{"compound": "non-crystalline In–Ga–Zn oxide with [In]:[Ga]:[Zn] = 4:1:1", "system": "11 O atoms (those within 4 Å of the defect) at an O vacancy (charge +2; the missing O was bonded to 1 In, 1 Ga and 2 Zn; nearest metals In at 2.3 Å, Zn at 2.4 Å, Zn at 2.5 Å, Ga at 3.1 Å and Zn at 3.2 Å)", "method": "r²SCAN", "remark": "not checked against measurements; a learned potential made the glass; includes a lasting rearrangement of the glass; without the cell's charged background, about 0.2 eV higher per unit of positive charge", "initial-state contribution to the mean oxygen 1s binding-energy shift from the same atoms in the absence of the defect [eV]": 0.12}
{"compound": "methyl-terminated amorphous SiO₂ with residual OH (2.8 Si-CH₃ and 1.4 OH per nm²), a model of SiOCH", "system": "reaction O-H* + Ru(cymene)(chd) → O-Ru(chd)(cymene·H)* (Ru(cymene)(chd) = (1,3-cyclohexadiene)(p-cymene)ruthenium) at a full inhibitor layer of (dimethylamino)trimethylsilane (bound by SiMe3(NMe2) + H* → SiC3H9* + C2H7N; 0.7 per nm²), 1.45 nm² cell", "method": "ωB97M-V//r2SCAN+rVV10", "remark": "not checked against measurements; an unconfirmed saddle; one patch of a glass that a learned potential made; the slab may have a lower form", "transition-state energy relative to the separated reactants [eV]": 1.70, "activation energy Ea referenced to the adsorbed state [eV]": 2.64, "inhibitor-induced shift in transition-state energy (inhibited minus uninhibited surface, each at its best site) [eV]": 0.67}
{"compound": "F/Si(100), coverage 16.9 F nm⁻², adsorbed on the clean p(2×2) buckled-dimer reconstruction", "system": "1.18 nm² cell", "method": "HSE06//r2SCAN+rVV10", "remark": "a rebuilt layer, which a real surface needn't reach; r2SCAN+rVV10 missed its lab check on level shifts", "change in the vacuum level from the unmodified surface, with potentials aligned deep in the slab [eV]": 1.40}
{"compound": "gas-phase ligand-exchange reaction AlH(CH₃)₂ + BCl₃ → AlH(CH₃)Cl + BCl₂CH₃", "method": "PW6B95-D3(BJ)//ωB97X-D3(BJ)", "remark": "not checked against measurements", "ΔH_rxn at 298 K [kJ/mol]": -108.5}
{"compound": "a-HfO₂ surface, F surface density 6.7 nm⁻²", "system": "reaction Hf* + 4 F* + 2 SiH4(g) → Hf vacancy + HfH2F2(g) + 2 SiH3F(g) at a top Hf atom (originally bonded to 5 F and 1 O), 1.19 nm² cell", "method": "RPBE//r2SCAN+rVV10", "remark": "r2SCAN+rVV10 missed its lab check on which materials etch; one patch of a glass that a learned potential made; the surface is metastable, as it has a lower form", "overall reaction energy, normalised to the number of atoms removed [eV]": 3.74}
{"compound": "gas-phase protolysis IrCp(CO)2 + HI → IrI(CO)2 + CpH", "method": "ωB97M-V//ωB97X-D3(BJ)", "remark": "this method missed its lab check on transition metals' reaction enthalpies", "ΔH_rxn at 298 K [kJ/mol]": 85.1, "reaction free energy ΔG at 100 °C and 1 bar [kJ/mol]": 69.6, "reaction free energy ΔG at 200 °C and 1 bar [kJ/mol]": 65.7, "reaction free energy ΔG at 300 °C and 1 bar [kJ/mol]": 62.0, "reaction free energy ΔG at 400 °C and 1 bar [kJ/mol]": 58.5}
{"compound": "clean Mo(110) surface", "system": "inhibitor layer of benzotriazole (bound by benzotriazole → C6H5N3*), 1.54 nm² cell", "method": "rev-vdW-DF2//r2SCAN+rVV10", "remark": "r2SCAN+rVV10 missed its lab check on layers' densities and losses; sensitive to the site", "saturation coverage, until sites run out or further molecules gain over 2.2 eV less than the first [molecules per nm²]": 2.0}
{"compound": "ZrO2", "space_group": "Pca21", "system": "interstitial Al", "method": "r²SCAN", "remark": "the spin is unsure; a lower state may be missing", "no. of unpaired electrons for defect charge +3": 0.0, "no. of unpaired electrons for defect charge +1": 0.0, "no. of unpaired electrons for defect charge 0": 1, "no. of unpaired electrons for defect charge -1": 0.0, "local magnetic moment on the Al atom in charge state 0, within its PAW sphere [μB]": 0.00}
{"compound": "CH₃CH₂CHC on Si-terminated NbSi₂(10-12)", "method": "RPBE//rev-vdW-DF2", "remark": "the same calculation in rev-vdW-DF2 missed its lab check", "formation energy (reference species: CH₄(g), H₂(g)) [eV]": 4.15}
{"compound": "addition channel of the gas-phase RuO₄ + HCHO reaction leading to RuO₂(HCOO)(OH)", "method": "r2SCAN-D4//ωB97X-D3(BJ)", "remark": "not checked against measurements; spin-contaminated; part of the path wasn't followed, so the barrier may be higher", "Δ‡H at 298 K (singlet PES, referenced to separated reactants) [kJ/mol]": 11.6}
{"compound": "substitutional nitrogen impurity (N_O) in amorphous InGaZnO₄", "system": "at an O site originally bonded to Ga at 1.90 Å, Zn at 2.13 Å, In at 2.18 Å, In at 2.25 Å, Fermi level at the conduction band minimum, against ½N2 and ½O2", "method": "HSE06 (relaxed in HSE06)", "remark": "a learned potential made the glass; not checked against measurements, and a related check on crystals missed; one site in one model", "ΔEf (charge +1) [eV]": 5.77, "ΔEf (charge 0) [eV]": 4.81, "ΔEf (charge -1) [eV]": 3.77}
{"compound": "amorphous In-Zn oxide (In:Zn = 2:1)", "system": "O atom (bonded to 3 In and 2 Zn at 2.11 to 2.32 Å), defect-free, quenched sample 1", "method": "HSE06 on r2SCAN geometries", "remark": "such values missed their lab check; a learned potential made the glass; the sign means little, as η is near 1", "¹⁷O C_Q [MHz]": 2.12}
{"compound": "Cu", "space_group": "No. 225", "system": "Ru_Cu-N_i pair, 108-site supercell, 1.86 Å apart, sharing 4 host neighbours, N beside 5 Cu", "method": "r²SCAN", "relaxation volume change ΔV_rel on pairing [Å³]": 0.3, "maximum host-atom displacement [Å]": 0.16, "Ru Bader charge [e]": 0.07, "minimum Ru-Cu distance [Å]": 2.52, "off-center displacement of Ru [Å]": 0.09, "N Bader charge [e]": -1.13}
{"compound": "ZB AlN containing 16.7% calcium and 16.7% silicon (cation basis)", "system": "stress-free, one quasi-random Al32Ca8Si8N48 cell", "method": "LDA", "remark": "the same calculation in HSE06 missed its lab check", "computed band-gap energy (counting any defect levels) [eV]": 2.18}
{"compound": "NbOI₂-type NbOCl₂ monolayer", "system": "at +1% biaxial strain, relaxed from a polar start", "method": "r2SCAN+rVV10", "remark": "this method missed its lab check", "polar displacement of the metals along the metal-oxygen chain axis [Å]": 0.150}
{"compound": "NiAl", "space_group": "No. 221", "system": "freestanding 1.21-nm-thick (110)-oriented thin film, 6 atomic layers, with 8.6 Cl atoms/nm² adsorbed in an ordered layer on the top face, 300 K, current along [001]", "method": "RPBE on rescaled r2SCAN geometries", "remark": "not checked against measurements; the adsorbed atoms are so close that they probably repel and overlap", "width-normalized ballistic conductance [G₀/nm]": 14.0, "conductance per unit cross-section in the ballistic limit [×10¹⁵ S/m²]": 0.875, "(G_bal/A)/(G_bal/A)_bulk": 0.906, "conductivity relative to bulk at the same constant relaxation time": 0.683, "ballistic conductance ratio G/G_clean (same crystallographic direction)": 0.899}